Computed values

Cu2LiI3 (No. 44), gap: HSE06, wavelength: 589, thickness: 500 | HSE06 (with PBE's spin-orbit coupling added) | calculated difference between the minimum direct and fundamental band gaps including spin–orbit coupling 0.00 eV